[r2SCAN] Na6MgO4 (P63mc): magnetic moment per atom = 0.00 μB/atom
[r2SCAN+rVV10] Cd(H2PO3)2·H2O (P-1): formation enthalpy = -1.46 eV/atom
[r2SCAN, against HSE06's band edges] orthorhombic yttrium tungstate, interstitial fluorine atom (F_i): donor CTL below the CB minimum = 4.62 eV, defect acceptor level above the valence band edge = 1.75 eV, trap depth of the deepest defect level, relative to the nearest band edge = 1.75 eV
[DD-r2SCANH with spin-orbit coupling] Mg2Cd3TeS4 (I-4m2): difference between the lowest direct and fundamental band gaps (E_dir − Eg) in DD-r2SCANH = 0.00 eV
[r2SCAN] HfNb2Re (Fm-3m), (331) facet: workfunction = 3.93 eV
[r2SCAN] MnNi4 (I4/m), (101) facet: specific surface energy = 2.40 J/m²
[r2SCAN+D4] RhGeTe4 (C2/m), (100) surface: specific surface energy = 0.22 J/m²
[r2SCAN] Zn3BeS4 (R3m): formation enthalpy = -1.00 eV/atom
[r2SCAN] Be15MoO16 (Cm), (021) facet: specific surface energy = 0.93 J/m²
[r2SCAN+rVV10] Sr8MgMn15Sb16 (Cm): formation enthalpy = -0.68 eV/atom
[r2SCAN+rVV10] In15IrSe16S8 (Cm): formation enthalpy = -0.55 eV/atom
[r2SCAN+rVV10] ScAlN2 (Pna21): flatness of the crystal's equilibrium form = 1.034, Wulff-averaged surface energy = 2.19 J/m², nanoparticle formation energy (size 5 nm) = -1.560 eV/atom
[r2SCAN+rVV10] BaYCuTe3 (Cmcm): shear modulus = 21 GPa, elastic modulus (E) = 55 GPa
[r2SCAN] Zr4AlSi (I422): cell volume per atom = 20.2 A^3/atom
[r2SCAN+U] Li5Ni2Fe5O12 (Cm): magnetic moment per atom = 0.00 μB/atom
[RPBE] FeB-type hafnium monosilicide (Pnma), (210) facet: oxygen adsorption energy calculated with the RPBE functional = -1.31 eV
[PBEsol] Zr3GaC (Cmcm), (010) facet: specific surface energy = 1.92 J/m²
[HSE06] Ca3ZnAl4O10 (Pca21): calculated smallest valence-to-conduction band separation at the same k-point = 5.38 eV
[r2SCAN+U] Ga4V2O9 (C2/m): bulk modulus B = 180 GPa
[r2SCAN+rVV10] Tl2Cu2ZrTe4 (C2/m), (40-3) facet: specific surface energy = 0.35 J/m²
[r2SCAN] Mg2Ag5Sn (Pbam), interstitial C: binding energy (BE) of one additional C atom = -2.93 eV, effective volume of one added carbon atom = 9.7 Å³, change in total magnetization of the cell upon insertion of one C atom = 0.00 μ_B
[r2SCAN] DyMn2Si2 (I4/mmm), (103) facet: energy of hydrogen adsorption with the regularized-restored SCAN (r²SCAN) functional = -0.46 eV, ΔE_NH2* (r2SCAN) = -0.94 eV, atomic hydrogen adsorption energy minus NH2 adsorption energy from the r²SCAN meta-GGA = 0.48 eV
[r2SCAN] CoCu47Sn16 (Cm): magnetic moment per atom = 0.00 μB/atom
[r2SCAN] Pt5CdAs (P4/mmm), (113) surface: specific surface energy = 1.37 J/m²